Formula, Theory, Remark, ΔE_rxn (species adsorbed separately) [eV]
CCH2CHC* → CCHCHC* + H* on Ru(0001), rev-vdW-DF2, not checked against measurements, -0.41